The reaction O-H* + HfCl4 → O-HfCl3* + HCl at a full inhibitor layer of pinacolborane (bound by HBpin + H* → BC6H12O2* + H2; 3.3 per nm²), less one molecule per cell, on a-HfO₂ with an OH site density of 6.7 sites/nm² (A = 1.19 nm² per cell) was studied in optB88-vdW//r2SCAN+rVV10 (remark: not checked against measurements; one patch of a glass that a learned potential made; the top may be a constrained point on the way into the layer), where its transition-state level, with the zero of energy at the separated reactants equals -0.62 eV and its inhibitor-induced shift in transition-state energy (inhibited minus uninhibited surface, each at its best site) equals 0.87 eV.
The reaction AlEt3 → C6H14Al* + H* (by C-H scission; AlEt3 = triethylaluminium) at a full inhibitor layer of aniline (bound by aniline → C6H6N* + ½ H2; 2.7 per nm²) on clean W(110) (A = 1.48 nm² per cell) was studied in rev-vdW-DF2//r2SCAN+rVV10 (remark: not checked against measurements; an unconfirmed saddle; the inhibitors move aside, over an unknown barrier), where its transition-state level, with the zero of energy at the separated reactants equals 0.43 eV, its reaction barrier from the adsorbed state equals 1.56 eV and its inhibitor-induced shift in transition-state energy (inhibited minus uninhibited surface, each at its best site) equals 2.35 eV.
Within rev-vdW-DF2//r2SCAN+rVV10, the reaction Ru(EtCp)2 → C14H17Ru* + H* (by C-H scission, on the surface's metal atoms; Ru(EtCp)2 = bis(ethylcyclopentadienyl)ruthenium) at a full inhibitor layer of CF3C2H4SH (bound by CF3C2H4SH → C3H4SF3* + ½ H2; 5.6 per nm²) on TiN (100), bare (A = 1.78 nm² per cell) (remark: not checked against measurements; from a constrained structure, not a true saddle) is found to have a transition-state level, with the zero of energy at the separated reactants of 6.39 eV, a reaction barrier from the adsorbed state of 7.02 eV and an inhibitor-induced shift in transition-state energy (inhibited minus uninhibited surface, each at its best site) of 5.90 eV.
The reaction [C4H10Si]* + Ru(tmm)(CO)3 → [C4H10Si]Ru(tmm)(CO)2* + CO (Ru(tmm)(CO)3 = tricarbonyl(trimethylenemethane)ruthenium) at a full inhibitor layer of butylsilane (bound by SiH3(nBu) → SiC4H10* + H2; 6.3 per nm²) on clean Ru(0001) (A = 1.57 nm² per cell) was studied in optB88-vdW//r2SCAN+rVV10 (remark: not checked against measurements; from a constrained structure, not a true saddle; the reference layer relaxed to a lower form), where its transition-state level, with the zero of energy at the separated reactants equals 8.78 eV and its reaction barrier from the adsorbed state equals 9.27 eV.
Within optB88-vdW//r2SCAN+rVV10, the reaction O-[C3H9Si]* + Si(NCO)4 → O-Si(NCO)3* + [C3H9Si]NCO at a full inhibitor layer of (dimethylamino)trimethylsilane (bound by SiMe3(NMe2) + H* → SiC3H9* + C2H7N; 0.7 per nm²) on amorphous SiO₂ with a methylated surface, used as a model of SiOCH, having 2.8 Si-CH₃ and 1.4 OH per square nanometer (A = 1.45 nm² per cell) (remark: not checked against measurements; one patch of a glass that a learned potential made; the slab may have a lower form) is found to have a transition-state level, with the zero of energy at the separated reactants of 1.52 eV, a reaction barrier from the adsorbed state of 2.49 eV, a ΔE_rxn (separated reactants → adsorbed products) of -0.95 eV and an overall reaction energy, separated reactants to separated products of -0.42 eV.
Within rev-vdW-DF2//r2SCAN+rVV10, the reaction [C4H9S]* + MoCl5 → Cl* + [C4H9S]MoCl4 at a full inhibitor layer of butanethiol (bound by BuSH → C4H9S* + ½ H2; 5.9 per nm²) on clean Cu(100) (A = 1.01 nm² per cell) (remark: not checked against measurements; a lower path may exist; an inhibitor lifts off the surface, over an unknown barrier; from a constrained structure, not a true saddle; includes a rearrangement of the surface; other bonds change too; the top may be a constrained point on the way into the layer) is found to have a transition-state level, with the zero of energy at the separated reactants of 0.84 eV.